Computed values

r2SCAN run on tetragonal Sc4Ge2Sb (I-42d) finished: Sb 5s electron count per atom (filled states) = 1.6, normalized first moment of the occupied Sb 5s projected density of states about EF = -10.09 eV, Sb 5p electron count per atom (filled states) = 4.0, normalized first moment of the occupied Sb 5p projected density of states about EF = -3.28 eV
r²SCAN+rVV10 run on triclinic C12H17AlK4O18 (P-1) finished: C 2p electron count per atom (filled states) = 2.3, occupied C 2p band center relative to the valence band maximum = -5.27 eV, O 2p electron count per atom (filled states) = 4.8, occupied O 2p band center relative to the valence band maximum = -3.26 eV
r²SCAN+U run on trigonal RuMnBaO6 (P312) finished: Ba 5p electron count per atom (filled states) = 5.9, occupied Ba 5p band center relative to the valence band maximum = -11.05 eV, Mn 3d electron count per atom (filled states) = 4.8, occupied Mn 3d band center relative to the valence band maximum = -4.24 eV, Ru 4d electron count per atom (filled states) = 5.4, occupied Ru 4d band center relative to the valence band maximum = -4.90 eV
r2SCAN run on tetragonal RhNiFe (I4mm) finished: Fe 3d electron count per atom (filled states) = 6.5, normalized first moment of the occupied Fe 3d projected density of states about EF = -3.77 eV, Ni 3d electron count per atom (filled states) = 8.8, normalized first moment of the occupied Ni 3d projected density of states about EF = -2.55 eV, Rh 4d electron count per atom (filled states) = 8.4, normalized first moment of the occupied Rh 4d projected density of states about EF = -2.91 eV
r2SCAN run on TiTaMnFe (F-43m) finished: Fe 3d electron count per atom (filled states) = 6.9, normalized first moment of the occupied Fe 3d projected density of states about EF = -2.25 eV
r²SCAN+rVV10 run on monoclinic KSbOSe (Cc) finished: O 2p electron count per atom (filled states) = 5.0, occupied O 2p band center relative to the valence band maximum = -3.73 eV, Se 4p electron count per atom (filled states) = 4.8, occupied Se 4p band center relative to the valence band maximum = -1.29 eV
r2SCAN run on CsNaLaF5 (C2/c) finished: Cs 5p electron count per atom (filled states) = 5.9, occupied Cs 5p band center relative to the valence band maximum = -4.44 eV, La 5d electron count per atom (filled states) = 0.9, occupied La 5d band center relative to the valence band maximum = -1.39 eV, La 4f electron count per atom (filled states) = 0.2, occupied La 4f band center relative to the valence band maximum = -0.62 eV
r²SCAN+rVV10 run on monoclinic InZnYTe3 (P21/m) finished: Y 4d electron count per atom (filled states) = 1.9, Zn 3d electron count per atom (filled states) = 10, occupied Zn 3d band center relative to the valence band maximum = -7.63 eV, In 5s electron count per atom (filled states) = 1.9, occupied In 5s band center relative to the valence band maximum = -3.53 eV, In 5p electron count per atom (filled states) = 1.1
r²SCAN+rVV10 run on C7H8Cl2O4 (C2) finished: Cl 3p electron count per atom (filled states) = 5.1, occupied Cl 3p band center relative to the valence band maximum = -2.23 eV
r²SCAN+U run on monoclinic Mo2CuCaBa2F14 (C2/c) finished: Ba 5p electron count per atom (filled states) = 6.0, occupied Ba 5p band center relative to the valence band maximum = -11.26 eV, Cu 3d electron count per atom (filled states) = 9.1, occupied Cu 3d band center relative to the valence band maximum = -2.14 eV, Mo 4d electron count per atom (filled states) = 3.9, occupied Mo 4d band center relative to the valence band maximum = -2.51 eV
r2SCAN run on Ti4NbBi4 (I4/m) finished: Bi 6p electron count per atom (filled states) = 3.6, normalized first moment of the occupied Bi 6p projected density of states about EF = -2.70 eV
r2SCAN run on monoclinic Rh2Eu5 (C2/c) finished: Eu 5d electron count per atom (filled states) = 1.5, normalized first moment of the occupied Eu 5d projected density of states about EF = -1.60 eV, Eu 4f electron count per atom (filled states) = 6.8, normalized first moment of the occupied Eu 4f projected density of states about EF = -0.38 eV, Rh 4d electron count per atom (filled states) = 8.4, normalized first moment of the occupied Rh 4d projected density of states about EF = -2.08 eV
r²SCAN+U+rVV10 run on hexagonal W2Rb3Cl9 (P63/mmc) finished: Rb 4p electron count per atom (filled states) = 6.0, occupied Rb 4p band center relative to the valence band maximum = -9.79 eV, W 5d electron count per atom (filled states) = 4.5, occupied W 5d band center relative to the valence band maximum = -2.79 eV, Cl 3p electron count per atom (filled states) = 5.5, occupied Cl 3p band center relative to the valence band maximum = -2.83 eV
r2SCAN run on orthorhombic CrMoW (Amm2) finished: W 5d electron count per atom (filled states) = 4.9, normalized first moment of the occupied W 5d projected density of states about EF = -3.06 eV, Mo 4d electron count per atom (filled states) = 5.2, normalized first moment of the occupied Mo 4d projected density of states about EF = -3.00 eV, Cr 3d electron count per atom (filled states) = 5.1, normalized first moment of the occupied Cr 3d projected density of states about EF = -2.28 eV
r²SCAN+rVV10 run on orthorhombic Sn2CaTe4 (Cmcm) finished: Sn 5s electron count per atom (filled states) = 1.8, normalized first moment of the occupied Sn 5s projected density of states about EF = -6.71 eV, Sn 5p electron count per atom (filled states) = 2.0, Te 5s electron count per atom (filled states) = 1.8, normalized first moment of the occupied Te 5s projected density of states about EF = -11.36 eV, Te 5p electron count per atom (filled states) = 4.5
r2SCAN run on tetragonal Sn2Ir2Sr (P4/nmm) finished: Ir 5d electron count per atom (filled states) = 8.3, normalized first moment of the occupied Ir 5d projected density of states about EF = -2.54 eV, Sn 5s electron count per atom (filled states) = 1.4, normalized first moment of the occupied Sn 5s projected density of states about EF = -8.02 eV, Sn 5p electron count per atom (filled states) = 2.8, normalized first moment of the occupied Sn 5p projected density of states about EF = -3.53 eV
r²SCAN+rVV10 run on C17H16Br2N2O2Zn (P-1) finished: C 2p electron count per atom (filled states) = 2.7, occupied C 2p band center relative to the valence band maximum = -5.46 eV, O 2p electron count per atom (filled states) = 4.9, occupied O 2p band center relative to the valence band maximum = -3.86 eV, Br 4p electron count per atom (filled states) = 5.0, occupied Br 4p band center relative to the valence band maximum = -2.97 eV
r²SCAN+U run on tetragonal FeCa2O4 (I41/acd) finished: Fe 3d electron count per atom (filled states) = 5.6, normalized first moment of the occupied Fe 3d projected density of states about EF = -6.40 eV, O 2p electron count per atom (filled states) = 5.2, normalized first moment of the occupied O 2p projected density of states about EF = -3.00 eV
r2SCAN run on tetragonal In3Au4Ba (P4/mmm) finished: In 5p electron count per atom (filled states) = 2.2, normalized first moment of the occupied In 5p projected density of states about EF = -3.09 eV
r2SCAN run on tetragonal Sn2AgPdBa (I-4m2) finished: Sn 5s electron count per atom (filled states) = 1.6, normalized first moment of the occupied Sn 5s projected density of states about EF = -7.35 eV, Sn 5p electron count per atom (filled states) = 3.1, normalized first moment of the occupied Sn 5p projected density of states about EF = -2.37 eV
r2SCAN run on monoclinic Sn2Cr3Se6 (C2/m) finished: Cr 3d electron count per atom (filled states) = 4.7, normalized first moment of the occupied Cr 3d projected density of states about EF = -2.55 eV, Sn 5s electron count per atom (filled states) = 1.9, normalized first moment of the occupied Sn 5s projected density of states about EF = -6.39 eV, Sn 5p electron count per atom (filled states) = 1.7, Se 4p electron count per atom (filled states) = 4.6
r2SCAN run on monoclinic Pd5Ge3 (C2/c) finished: Pd 4d electron count per atom (filled states) = 9.3, normalized first moment of the occupied Pd 4d projected density of states about EF = -3.54 eV, Ge 4s electron count per atom (filled states) = 1.4, normalized first moment of the occupied Ge 4s projected density of states about EF = -9.36 eV, Ge 4p electron count per atom (filled states) = 2.7, normalized first moment of the occupied Ge 4p projected density of states about EF = -4.15 eV
r2SCAN run on hexagonal Bi2Ti7 (P-62m) finished: Ti 3d electron count per atom (filled states) = 3.0, normalized first moment of the occupied Ti 3d projected density of states about EF = -1.39 eV, Bi 6s electron count per atom (filled states) = 1.6, normalized first moment of the occupied Bi 6s projected density of states about EF = -11.96 eV, Bi 6p electron count per atom (filled states) = 3.9, normalized first moment of the occupied Bi 6p projected density of states about EF = -3.69 eV
r²SCAN+U+rVV10 run on monoclinic V2NaK3Cl9 (C2/m) finished: K 3p electron count per atom (filled states) = 6.0, occupied K 3p band center relative to the valence band maximum = -13.39 eV, V 3d electron count per atom (filled states) = 3.5, occupied V 3d band center relative to the valence band maximum = -1.97 eV, Cl 3p electron count per atom (filled states) = 5.6, occupied Cl 3p band center relative to the valence band maximum = -3.26 eV
r²SCAN+rVV10 run on monoclinic Th2YCs3Te6 (C2/m) finished: Te 5s electron count per atom (filled states) = 1.7, normalized first moment of the occupied Te 5s projected density of states about EF = -12.01 eV, Te 5p electron count per atom (filled states) = 4.7, normalized first moment of the occupied Te 5p projected density of states about EF = -3.52 eV
r²SCAN+rVV10 run on orthorhombic Ba2TeSe3 (Immm) finished: Ba 5p electron count per atom (filled states) = 6.0, normalized first moment of the occupied Ba 5p projected density of states about EF = -13.53 eV, Te 5s electron count per atom (filled states) = 1.9, normalized first moment of the occupied Te 5s projected density of states about EF = -11.35 eV, Te 5p electron count per atom (filled states) = 3.8, Se 4p electron count per atom (filled states) = 5.1
r2SCAN run on tetragonal Ga3CuCe (I4mm) finished: Ga 4s electron count per atom (filled states) = 1.1, normalized first moment of the occupied Ga 4s projected density of states about EF = -6.47 eV, Ga 4p electron count per atom (filled states) = 2.1, normalized first moment of the occupied Ga 4p projected density of states about EF = -3.15 eV
r2SCAN run on orthorhombic Na2PH (Cmcm) finished: P 3p electron count per atom (filled states) = 4.5, occupied P 3p band center relative to the valence band maximum = -1.42 eV, H 1s electron count per atom (filled states) = 1.0, occupied H 1s band center relative to the valence band maximum = -7.07 eV
r2SCAN run on tetragonal Al3Ni2V (P4/mmm) finished: V 3d electron count per atom (filled states) = 4.0, normalized first moment of the occupied V 3d projected density of states about EF = -1.75 eV, Ni 3d electron count per atom (filled states) = 9.0, normalized first moment of the occupied Ni 3d projected density of states about EF = -2.48 eV, Al 3p electron count per atom (filled states) = 2.4, normalized first moment of the occupied Al 3p projected density of states about EF = -4.26 eV
r2SCAN run on monoclinic MoEuSr2O6 (P21/c) finished: Eu 5d electron count per atom (filled states) = 1.1, normalized first moment of the occupied Eu 5d projected density of states about EF = -4.81 eV, Eu 4f electron count per atom (filled states) = 6.6, normalized first moment of the occupied Eu 4f projected density of states about EF = -0.41 eV, Mo 4d electron count per atom (filled states) = 3.4, normalized first moment of the occupied Mo 4d projected density of states about EF = -6.24 eV
r2SCAN run on LaRh3As (I4mm) finished: La 5d electron count per atom (filled states) = 2.0, normalized first moment of the occupied La 5d projected density of states about EF = -2.58 eV, La 4f electron count per atom (filled states) = 0.2, normalized first moment of the occupied La 4f projected density of states about EF = -1.56 eV, Rh 4d electron count per atom (filled states) = 8.3, normalized first moment of the occupied Rh 4d projected density of states about EF = -2.27 eV
r²SCAN+rVV10 run on monoclinic C7H7NO6Zn (C2/c) finished: C 2p electron count per atom (filled states) = 2.5, occupied C 2p band center relative to the valence band maximum = -5.12 eV, O 2p electron count per atom (filled states) = 4.9, occupied O 2p band center relative to the valence band maximum = -3.17 eV